Computed values

Within r²SCAN+SOC, Ta2VSi2 (space group P4/mbm) is found to have a formation energy per atom of -0.59 eV per atom. Ba2PbS4Sr (space group P2/m, no. 10) was studied in vdW-DF-cx (remark: doubtful), where its direction-averaged hole mass mh (harmonic mean) equals 0.535 m_0. HNSr2 (space group P-3m1, no. 164) was studied in vdW-DF2 (remark: without LO-TO splitting), where its highest Γ-point phonon frequency equals 696 cm-1. Ga2Al3O8 (space group C2/m) was studied in r2SCAN, where its atomic volume equals 9.7 Å³/atom. Ag2CdSiTe4 (space group I-42m, no. 121) was studied in LDA (remark: doubtful: it includes the strain energy of another functional's geometry), where its formation energy per atom equals -0.07 eV per atom. Within PET-OMat-S (machine-learned potential), ordered SrAg4Zn0.5Hg0.5 (space group P-6m2, no. 187) is found to have a C44 of 18.22 GPa, a maximum phonon frequency at Γ (simulation cell) of 190.9 cm-1, an E_mix (ref. SrAg4Zn and SrAg4Hg, both P-6m2) of 2.887 meV/atom, a νH of 0.350, a longitudinal wave velocity of the polycrystalline aggregate of 3.196 km/s and a transverse sound velocity vt of the polycrystalline aggregate of 1.534 km/s. Within LDA, IrMoNbZr (space group F-43m, no. 216) is found to have an atomic volume of 16.3 Å³/atom. Within rMS-RPBEl, CGe4Si5 (space group I-4m2, no. 119) (at 3 gigapascals) is found to have a DOS near EF (about ±0.2 eV) of 0.037 states/eV per atom. Cu2MgSiTe4 (space group I-42m, no. 121) was studied in PET-OMAD-S (machine-learned potential), where its atomic volume equals 27.3 Å³/atom. Within PBEsol, Co2SbAsS2 (space group P21) is found to have a longitudinal wave velocity of the polycrystalline aggregate of 6.353 km/s, a transverse sound velocity vt of the polycrystalline aggregate of 3.823 km/s and an elastic Debye temperature θD of 511.1 K. MoPt2Ta (space group Cmmm, no. 65) was studied in r²SCAN+SOC, where its DOS near EF (about ±0.2 eV) equals 0.672 states/eV per atom and its average Fermi velocity equals 3.887 10⁵ m/s. Ta3VW2 (space group P4/mmm, no. 123) was studied in HSE06, where its compression modulus equals 237 GPa. Within r2SCAN, InAl2 (space group R-3m) is found to have an atomic volume of 23.1 Å³/atom. FSeY (space group P6_3mc, no. 186) was studied in r2SCAN, where its crystallographic density Dx equals 4.940 g/cm^3, its ⟨dNN⟩ equals 2.525 Å, its lattice constant a equals 4.008 Å, its c equals 9.031 Å and its ⟨dNN⟩ (Y site, 3-fold coordination) equals 2.368 Å. S2Sn (space group R-3m, no. 166) (uniaxial strain ∥ [1-100]: +1.5%) was studied in rVV10, where its energy difference ΔE with respect to the unstrained lattice equals 1.633 meV/atom and its uniaxial stress (tension positive) equals 1.467 GPa. Within HSE06, AcNaSr2Te4 (space group P2/m, no. 10) is found to have an atomic volume of 37.2 Å³/atom. CaSe4Zn3 (space group P-43m, no. 215) was studied in r2SCAN, where its crystallographic density Dx equals 4.474 g/cm^3, its ⟨dNN⟩ equals 2.525 Å, its lattice constant a equals 5.895 Å and its ⟨dNN⟩ (Ca site, 4-fold coordination) equals 2.757 Å. SiTi3Zn2 (space group P4/mmm, no. 123) was studied in r²SCAN+SOC, where its DOS near EF (about ±0.2 eV) equals 0.819 states/eV per atom. chloromagnesite (Cl2Mg) was studied in r²SCAN+D3(BJ), where its wavenumber of the lowest-lying optical phonon at the Brillouin zone centre (negative if imaginary) equals 162.2 cm-1. ordered Ga0.125Al0.875P (space group P3m1, no. 156) was studied in r2SCAN, where its wavenumber of the lowest-lying optical phonon at the Brillouin zone centre (negative if imaginary) equals 47.47 cm-1, its direction-averaged lattice contribution to the thermal conductivity at 300 K equals 57.77 W/m·K, its lattice thermal conductivity κ⊥ (normal to c) at 300 K equals 69.41 W/m·K, its phonon thermal conductivity along the c-axis at 300 K equals 34.48 W/m·K and its directionally averaged lattice thermal conductivity at 300 K without isotope scattering equals 58.24 W/m·K. Within r2SCAN, O5PTa (space group P4/nmm, no. 129) (at 20 gigapascals) is found to have a static dielectric constant ε0 of 13.1. Cl2FOP (space group P2_1/c, no. 14) (at 4 gigapascals) was studied in G0W0+BSE, where its binding energy of the first direct exciton equals 2.421 eV, its excitation energy of the lowest-lying bright excitonic state equals 7.303 eV and its real part of the complex refractive index at 589 nm with excitonic effects equals 1.685. Within HSEsol, AlAs3In3N (space group Cm, no. 8) is found to have a calculated VBM–CBM gap of 0.00 eV. TiSn2S5Se (space group P3m1) was studied in HSEsol, where its calculated VBM–CBM gap equals 0.72 eV. Within r2SCAN, MgY2O4 (space group Fd-3m) is found to have a static dielectric constant ε0 of 12.6. ordered Cd0.6Mg0.4S0.2Te0.8 (space group R3m, no. 160) was studied in r2SCAN, where its average electron effective mass equals 0.16 m_0. Within PBEsol, MgBeGe2AsP3 (space group P1) is found to have an average electron effective mass of 0.22 m_0. AsCaCdCl (space group R-3m, no. 166) was studied in HSE06+D3(BJ), where its atomic volume equals 23.8 Å³/atom. Within BEEF-vdW, HfNi (space group P2_1/m, no. 11) is found to have a DOS near EF (about ±0.2 eV) of 0.685 states/eV per atom and an average Fermi velocity of 2.943 10⁵ m/s. Within HSE06, AsNiPd (space group P-62m, no. 189) is found to have a DOS near EF (about ±0.4 eV) of 0.351 states/eV per atom. NiPtTiZn (space group I-4m2, no. 119) (ε = -2.25% along [100], all other strain components zero) was studied in LDA, where its average Fermi velocity equals 1.547 10⁵ m/s, its energy difference ΔE with respect to the unstrained lattice equals 5.377 meV/atom and its uniaxial stress (tension positive) equals -5.859 GPa. Pt2GeSi (space group Fm-3m) was studied in r2SCAN, where its atomic volume equals 15.0 Å³/atom.